Simulation summary

Ca2HgF6 in Immm | DFT (PBEsol) | formation energy: -3.1 eV per atom
Ca2InSn in P4/mmm | HSE12s | lowest optical phonon at the zone centre (negative if imaginary): 39.87 cm⁻¹